crystal & symmetry & case & theory & remark & result \\
\hline
Al5AsTeSe3 & Imm2, No. 44 & - & PET-OMAD-S (machine-learned potential) & doubtful: the cell and its end members may not have kept one structure & energy of mixing ΔE_mix (reference states: Al5AsSe4 and Al5AsTe4, both in space group Immm) 13.48 meV atom⁻¹ \\
La2AgAs2S & C2/m, No. 12 & - & BEEF-vdW & - & hole effective mass (harmonic mean over directions) 0.520 m_e \\
LaMn2BSi2 & P4/mmm, No. 123 & C atom occupying a B lattice site (C_B), 1 out of 4 & PBEsol+DMFT & - & highest long-lived on-site d-electron moment in the paramagnetic (PM) phase 0.860 Bohr magnetons; maximum short-time (τ = 0) d-shell moment 2.056 Bohr magnetons \\
hcp gold & - & - & DFT-r2SCAN & doubtful & density of electronic states g(E) within roughly 0.4 eV on either side of the Fermi level 0.301 states/eV per atom \\
Mg2PtPd3 & Cmmm & - & DFT-r2SCAN & - & density of electronic states g(E) within roughly 0.4 eV on either side of the Fermi level 0.456 states/eV per atom \\
RuRh3 intermetallic & P4/mmm, No. 123 & (110) surface, 7.5 Å thick & DFT-r2SCAN & - & γ_surf 2.82 J m-2 \\
Fr2WOCl5 & I4mm, No. 107 & S atom occupying an O lattice site (S_O), 1 out of 4 & DFT-r2SCAN & - & energy of substitution 2.48 eV \\
Rh2Al3 & P-3m1 & (10-10) surface, 10.8 Å film & rev-vdW-DF2 & doubtful: it includes the strain energy of another functional's geometry & γ_surf 2.04 J m-2 \\
Ti2Nb2In intermetallic & C2/m, No. 12 & - & PET-OMAD-S (machine-learned potential) & - & incompressibility 115 GPa \\
Sc6InGa5 & Immm & neutral Sc-on-Ga antisite (site 1 of 3), 24-atom cell, from the pure elements & DFT-HSE06 & doubtful: it includes the strain energy of another functional's geometry & formation energy E_f 0.83 eV \\
Mg3PdIn intermetallic & - & (001)-cut slab, film thickness ~9 Å, plane indexed on the ordered lattice & TM & doubtful & density of electronic states g(E) within roughly 0.2 eV on either side of the Fermi level 0.587 states/eV per atom \\
stannite-type copper cobalt germanium sulfide & - & Ga atom occupying a Ge lattice site (Ga_Ge), 1 out of 4 & DFT-PBEsol & not the ground state & density of electronic states g(E) within roughly 0.4 eV on either side of the Fermi level 0.480 states/eV per atom; near-EF spin polarization -32.59 %; net magnetic moment of the simulation cell (spin only) 10.99 Bohr magnetons; largest single-site spin moment (m_max) 1.911 Bohr magnetons \\
ordered Ga0.5Al0.5As0.75Sb0.25 & Cm, No. 8 & neutral Ga vacancy (V_Ga) (site 1 of 4), 48-atom supercell & DFT-r2SCAN & doubtful: the moment doesn't fit the electron count, so bands are partly filled on this k-mesh & net magnetic moment of the simulation cell (spin only) 2.114 Bohr magnetons; largest single-site spin moment (m_max) 0.321 Bohr magnetons \\
ScHfAg4 intermetallic & P4/mmm, No. 123 & - & DFT-PBEsol & - & mean atomic volume 18.0 Å³/atom \\
manganese chromium oxide Mn4CrO8 & C2/m, No. 12 & neutral Cr-on-Mn antisite defect (Cr_Mn) (site 1 of 3), 26-atom supercell & DFT-PBEsol & not the ground state & density of electronic states g(E) within roughly 0.4 eV on either side of the Fermi level 0.436 states/eV per atom; near-EF spin polarization 10.39 %; net magnetic moment of the simulation cell (spin only) 32.42 Bohr magnetons; largest single-site spin moment (m_max) 3.796 Bohr magnetons \\
Pd2AgCuIn & R3m & - & DFT-HSE06 & - & density of electronic states g(E) within roughly 0.2 eV on either side of the Fermi level 0.303 states/eV per atom \\